According to r2SCAN meta-GGA, Ba4Nb6O13 [I4mm, No. 107] has a largest atomic magnetic moment of 0.22 μ_B, a μ_0M of 0.03 T, a modulus of the electron spin polarization P(E_F) of 16 % and a lowest energy among non-FM spin configurations, referenced to FM of 6 meV per magnetic atom.

At the r²SCAN+rVV10 level, Ba2PtZrO6 [Fm-3m, No. 225] shows a volume per atom of 14 Å³ per atom.

At the r2SCAN meta-GGA level, the (021) surface of Ni2RhGe3 [Cmmm] (no spin) shows a surface energy per unit area of 1.4 J/m^2.

According to r²SCAN, against HSE06's band edges, the P_S defect in AgMgAlS3 [C222_1, No. 20] has a donor ionization energy of 2.29 eV, a dopant acceptor ionisation energy from the valence-band edge of 1.57 eV and a deepest defect transition level, from the nearer of the VBM and CBM of 1.23 eV.

According to HSE06 hybrid DFT, InGaSbAs [Pna2_1, No. 33] has a net magnetization of 0.0 μB/atom.

According to r2SCAN meta-GGA, Ni2Cd3Ge [Fd-3m] has a bulk modulus B of 116 GPa.

According to r²SCAN+D4, beta-aluminum telluride [P2_1/c, No. 14] has a modulus of rigidity of 10 GPa and a modulus of elasticity in tension of 25 GPa.

According to HSE06 hybrid DFT, Zn10Ti19O48 [P1, No. 1] has a net magnetization of 0.0 μB/atom.

According to r2SCAN meta-GGA, the Co6AlGe(112) surface [P4/mmm, No. 123] has a workfunction of 4.9 eV.

According to r2SCAN meta-GGA, SrReO4 [I41/a] has a ΔH_f of -2.4 eV atom⁻¹.

At the r2SCAN meta-GGA level, a neutral Bi vacancy in BiScO3 [R3c] shows a net magnetic moment of the vacancy supercell relative to the pristine supercell of 1 μ_B.

According to r2SCAN meta-GGA, CoScCrO4 [P4_122, No. 91] has a bulk modulus B of 180 GPa.